optB88-vdW//r2SCAN+rVV10 predicts that the reaction MoO2Cl2 → MoO2Cl* + Cl* at a full inhibitor layer of CF3COOH (bound by CF3COOH → C2OF3* + O* + ½ H2; 3.9 per nm²) on bare Mo(110) (1.54 nm² cell) (remark: not checked against measurements) has a reaction energy (from the separated reactants to the adsorbed products) of -0.56 eV. TASK predicts that an O vacancy with added NH near the interface of amorphous Al2O3 on bixbyite In2O3(001) (0.1 Å deep in a-Al2O3, measured from interface 1) (remark: one site in one model; the same calculation in HSE06 missed its lab check) has a transition level above valence band of bixbyite In2O3 (+1/0) of 0.40 eV. LAK on r2SCAN geometries predicts that a Ga atom (bonded to 4 O; 3.18 Å from the defect) at interstitial H (charge -1; as H on metal; nearest metals Ga at 1.6 Å, Zn at 3.1 Å, Zn at 3.2 Å, Ga at 3.2 Å and Zn at 3.3 Å) in low-density a-InGaZnO4 (ρ = 5.24 g/cm³) (remark: such values missed their lab check; a learned potential made the glass; usually not the lowest form at this charge; the sign means little, as η is near 1) has a quadrupole coupling C_Q of ⁷¹Ga of 20.0 MHz. PBEsol ΔSCF on r2SCAN+rVV10 geometries gives an F atom (in F5Mo; bonded to Mo, and to Hf of the surface; one of 2 alike) of reacted MoF6 (split into F5Mo (on Hf and O) and F (on Hf)) on bare (-111) surface of monoclinic HfO2 (adsorbed at an areal density of 0.76/nm²) (remark: not checked against measurements; other products may be lower) a core-level F 1s binding-energy shift (relative to F bonded to Mo in gaseous MoF6) of -2.45 eV. rev-vdW-DF2//r2SCAN+rVV10 gives the reaction [C5H7O2]* + Mo(MeCp)(CO)2(NO) → [C5H7O2]Mo(MeCp)(CO)(NO)* + CO (Mo(MeCp)(CO)2(NO) = dicarbonyl(methylcyclopentadienyl)(nitrosyl)molybdenum) at a full inhibitor layer of acetylacetone (enol) (bound by Hacac + NH2* → C5H7O2* + NH3; 3.4 per nm²), less one molecule per cell, on a-Si3N4 with an areal density of 4.3 per nm² for NH2 and 4.3 per nm² for NH (1.16 nm² surface unit cell) (remark: not checked against measurements; its edge-sharing tetrahedra may be unusually reactive; one patch of a glass that a learned potential made; the slab has a lower form) a reaction energy (from the separated reactants to the adsorbed products) of 0.34 eV and a reaction energy (from the separated reactants to the separated products) of 0.57 eV. HSE06+rVV10 on r2SCAN+rVV10 geometries gives one Pt atom adsorbed on a freestanding 1H-MoS2 monolayer bearing one upper-surface V_S, at 6% biaxial tension (remark: not checked against measurements) a barrier to pass through the sheet from where it lands (from above) of 1.04 eV. GGA-PBEsol gives the band of the symmetric C-H stretch of CH3 bonded to Si (2 modes per cell) at the reacting site after the step O-H* + SiMe3Cl → O-SiMe2Cl* + CH4 on α-cristobalite SiO2(101) surface with 4.9 single silanol groups per nm² (1.6 nm² supercell) (remark: not checked against measurements; the product may have lower forms; rough, from few k-points) an infrared intensity (per cell, summed over both in-plane directions) of 11 km/mol. r2SCAN meta-GGA gives an O atom (bonded to 4 Al at 1.82 to 2.14 Å; 4.6 Å from the defect's centre; 4.0 Å into the amorphous Al2O3 from the electrode's outer plane) at an O vacancy (1.9 Å into the amorphous Al2O3 from the electrode's outer plane) in a stack of a-Al2O3 between two TiN(001) contacts (5.2 extra O/nm²) (remark: one small model of the interface; the stack has a lower, rebuilt form) a Bader charge of O (ground state) of -1.73 e and a gain of electrons on the atom with a core hole (in the bands within about 1 eV of the Fermi level) of 0.00. HSE06 (partly with r2SCAN force constants) + T-matrix and Boltzmann transport gives a S atom occupying an O lattice site in rock-salt MgO (electrically neutral) (remark: the same calculation in r2SCAN missed its lab check) a lattice thermal conductivity at 300 K (1e17 defects/cm³) of 54.8 W/(m K), a lattice thermal conductivity at 300 K (1e18 defects/cm³) of 54.7 W/(m K), a lattice thermal conductivity at 300 K (1e19 defects/cm³) of 53.0 W/(m K), a lattice thermal conductivity at 300 K (1e20 defects/cm³) of 43.2 W/(m K) and a lattice thermal conductivity at 300 K (1e21 defects/cm³) of 25.0 W/(m K). LDA on r2SCAN+rVV10 geometries gives a shorted capacitor of polar (Pca21) ZrO2 (001) between Ti-ended TiN(111) electrodes (6 cation planes thick, rock-salt TiN strained to fit the film, abrupt single-domain model, polarization counted from cubic fluorite) (remark: the same calculation in HSE06 missed its lab check; the film is so thin that its interfaces distort its middle; a band edge may be pinned at the Fermi level) an electron barrier (interface that the polarization points away from) of 0.51 eV, an electron barrier (interface that the polarization points toward) of 0.29 eV, a hole barrier (interface that the polarization points away from) of 3.23 eV and a hole barrier (interface that the polarization points toward) of 3.45 eV. LAK + Landauer transport gives the Cl-decorated (11-21)[1-100] symmetric tilt grain boundary in hcp Ru (on Ru sites, solute coverage 4.77 atoms/nm²) (remark: the same calculation in r2SCAN missed its lab check on pure metals' clean boundaries; the solute changed the boundary's structure) a specific resistance added to the clean boundary's of 0.234 fΩ m², a specific resistance of 0.632 fΩ m², a mean electron reflection probability of 49.9 % and a Landauer conductance per area of 0.7889 ×10¹⁵ S/m². HSE06 ΔSCF on r2SCAN geometries gives a pair made of Zn on a lattice site and the Na interstitial in c-Si (charge -1, atom: Zn with 4 Si at 2.28 to 2.45 Å and 1 Na at 2.46 Å, part of the defect) (remark: such values missed their lab check, which had only other elements; one k-point can split like atoms by about 0.3 eV) a core-level Zn 2p binding-energy shift (relative to Zn on Si's site at charge -2) of 0.53 eV. r2SCAN on r2SCAN+rVV10 geometries gives a W atom (bonded to 6 F, and to O of the surface) of intact adsorbed WF6 on a-Al2O3 (7.2 F/nm²) (adsorbed at an areal density of 0.90/nm²) (remark: one small patch, and a learned potential made the glass; the surface is metastable, as it has a lower form; a bond of the surface opens; less sure, as electrons probably drifted into a level that the hole pulls down) a Bader charge of W (with the core hole, counting its charge) of 3.18 e and an adsorbate's gain of Bader electrons with the core hole (which overstates the charge transfer) of 0.48. optB88-vdW//rev-vdW-DF2 predicts that the reaction CH3CHCH2* → CH3CHCH* + H* on Ni-terminated δ-Ni2Si(100) (axes b < a < c) (remark: not checked against measurements) has a reaction energy (each species adsorbed separately) of 0.54 eV. optB88-vdW//rev-vdW-DF2 gives CH(ads) on the mixed Si–Ti termination of C54-TiSi2(131) (unit cell edges a < b < c) (remark: the same calculation in rev-vdW-DF2 missed its lab check) a formation energy (against CH4(g) and H2(g)) of 0.72 eV. HSE06 on r2SCAN+rVV10 geometries predicts that w-SiC with a 180° domain wall on (31-40) (IDB* inversion domain boundary, kinks every 3½ unit cells, wall step by motion of these kinks, biaxial strain of -4% normal to the c axis) (remark: not checked against measurements) has a wall energy of 642.7 mJ/m² and a barrier for the whole wall to move one step of 360.8 mJ/m². r2SCAN meta-GGA predicts that Be_Al at the unstable stacking fault along the 1/6[11-2] slip path on (111) in Al (Fm-3m, #225) has a distance from Be to its nearest atom (on the site nearest the fault plane) of 2.693 Å, a distance from Be to its nearest atom (far from the fault) of 2.768 Å and a relaxation volume (far from the fault) of -6.4 Å³. LAK on r2SCAN geometries gives an O atom (bonded to 3 In at 2.06 to 2.14 Å) in amorphous In-Ga-Zn-O (In:Ga:Zn = 3:1:1) (quenched, defect-free, sample ID 1) (remark: such values missed their lab check; a learned potential made the glass) a quadrupole coupling C_Q of ¹⁷O of 4.55 MHz. transition-state theory on r2SCAN+rVV10 predicts that a single Cu adatom on clean InAs(110) (remark: this method missed its lab check on barriers; the adatom is metastable, as it's lower once it enters or rearranges the surface) has a rate per path of hopping in the second easiest direction (25 °C) of 0.00013 s⁻¹, a rate per path of hopping in the second easiest direction (100 °C) of 0.22 s⁻¹, a rate per path of hopping in the second easiest direction (250 °C) of 1100 s⁻¹ and a rate per path of hopping in the second easiest direction (400 °C) of 130000 s⁻¹. optB86b-vdW on r2SCAN geometries predicts that Si migration by the vacancy mechanism in TiN (Fm-3m) (on Ti's site, paired with a vacancy of Ti) (remark: not checked against measurements; activation energies built on it missed their lab check) has a migration barrier (in all three dimensions) of 3.70 eV and a top of the highest hop in which the guest moves (above the lowest guest-vacancy pair) of 1.64 eV. ωB97X-D3(BJ) gives gaseous NbOF2⁺ (singlet, cation of: difluorooxoniobium) a harmonic wavenumber (mode 1 of 6 in ascending order) of 157 cm-1, a harmonic wavenumber (mode 2 of 6 in ascending order) of 242 cm-1, a harmonic wavenumber (mode 3 of 6 in ascending order) of 293 cm-1, a harmonic wavenumber (mode 4 of 6 in ascending order) of 784 cm-1, a harmonic wavenumber (mode 5 of 6 in ascending order) of 798 cm-1 and a harmonic wavenumber (mode 6 of 6 in ascending order) of 1152 cm-1. DFT-LDA predicts that the 8-formula-unit anatase TiO2 supercell with 5 Zr substituted for Ti (1 SQS cell, stress = 0) (remark: the same calculation in r2SCAN+rVV10 missed its lab check; these methods wrongly put other TiO2 phases below rutile) has an energy relative to the rutile phase of -41.9 meV per formula unit. PBE0-D3(BJ) predicts that the gas-phase reaction Se(tBu)2 → SeH(tBu) + Me2C=CH2 has a magnitude of the transition state's imaginary frequency of 270 cm-1, a C-H distance in the transition state (breaking bond) of 1.237 Å, a Se-C distance in the transition state (breaking bond) of 2.896 Å and a Se-H distance in the transition state (forming bond) of 1.868 Å. optB88-vdW//r2SCAN+rVV10 gives the reaction Ru(tmm)(CO)3 → Ru(tmm)(CO)2* + CO (Ru(tmm)(CO)3 = tricarbonyl(trimethylenemethane)ruthenium) at a full inhibitor layer of acetylacetone (enol) (bound by Hacac + OH* → C5H7O2* + H2O; 3.0 per nm²) on hydroxylated monoclinic ZrO2(-111), with 4.5 bridging OH per nm² (1.33 nm² cell) (remark: not checked against measurements; from a constrained structure, not a true saddle) a transition-state energy (relative to the separated reactants) of 3.37 eV, an activation barrier (from the adsorbed state) of 3.99 eV and a shift of the transition-state energy by the inhibitor (inhibited less uninhibited surface, each at its best site) of 2.73 eV. HSE06 on r2SCAN geometries predicts that an O atom (bonded to 1 In and 3 Zn; 3.27 Å from the defect) at an O vacancy (charge +2; the missing O was bonded to 3 In; nearest metals In at 2.1 Å, In at 2.3 Å, In at 2.9 Å, Zn at 2.9 Å and Zn at 3.1 Å) in amorphous In-Zn mixed oxide with a molar In-to-Zn ratio of 1:5 (remark: such values missed their lab check; a learned potential made the glass; includes a lasting rearrangement of the glass) has a quadrupole coupling C_Q of ¹⁷O of 1.90 MHz. r2SCAN on r2SCAN+rVV10 geometries predicts that an O atom (in HOZn; bonded to H and Zn, and to Zn of the surface; accepting an H bond from O) of the adsorbed product of the step O-ZnEt* + H2O → O-Zn(OH)* + C2H6 (earlier: ZnEt2 binds at O-H and loses Et as C2H6) on hydroxylated wurtzite ZnO(0001), with 5.6 bridging OH per nm² (coverage 0.92 per nm²) (remark: the slab has an unscreened polarization field; the product may have lower forms) has a Bader charge of O (ground state) of -1.27 e, a Bader charge of O (with the core hole, counting its charge) of -0.81 e and an adsorbate's gain of Bader electrons with the core hole (which overstates the charge transfer) of 0.33. rev-vdW-DF2 gives an adlayer of Me-amd on Si-terminated CoSi2(111) (1.49 nm² cell, Me-amd: N,N'-dimethylacetamidinate) a work function (2.7 per nm²) of 2.35 eV, a mean Bader charge per adsorbate (2.7 per nm²) of -0.78 e, a work function (3.4 per nm²) of 2.04 eV and a mean Bader charge per adsorbate (3.4 per nm²) of -0.83 e. r2SCAN-D4//ωB97X-D3(BJ) predicts that gaseous BH2Ph (name: phenylborane) (remark: not checked against measurements) has a vertical ionization energy of 9.37 eV, an adiabatic ionization energy of 8.98 eV, a vertical electron affinity of 0.57 eV, an adiabatic electron affinity of 0.72 eV and an anion vertical detachment energy of 0.72 eV. PBE0-D3(BJ)/SMD//B3LYP-D4 predicts that the wet-etch reaction in which aqueous F⁻ breaks the Si-Si bond of silicon modeled as a SiH(OH)2-SiH3 cluster (3 additional explicit water molecules, 1 M etchant, associative mechanism) (remark: this method missed its lab check; the change with temperature is unreliable) has a log10 of the Eyring rate per bond in s⁻¹ (80 °C, 1 mol/L of etchant) of 4.3. HSE06 on r2SCAN geometries predicts that an extra Ca atom in OSG (SiCOH) with a methyl group on every Si (most stable site in each amorphous cell, cell-averaged) (remark: not checked against measurements; the glass is a bond-switching model) has a transition level above valence band (+2/0) of 4.04 eV. r2SCAN meta-GGA predicts that polar orthorhombic Hf0.5Zr0.5O2 (space group 29) with a cation-site Ce fraction of 12.5% ((001) film with εxx = εyy = 0% in the film plane, one quasirandom Hf14Zr14Ce4O64 supercell, monodomain, index 1 for the long axis, index 3 for the polarization direction relative to fluorite) (remark: not checked against measurements) has an elastic constant C44 of 84 GPa, an elastic constant C55 of 76 GPa and an elastic constant C66 of 112 GPa. ωB97M-V//ωB97X-D3(BJ) predicts that gaseous TaF5(OMe2) (name: (dimethyl ether)pentafluorotantalum) has a change in the cation's energy on relaxing from the neutral's geometry (the cation is in loosely held pieces) of -1.24 eV.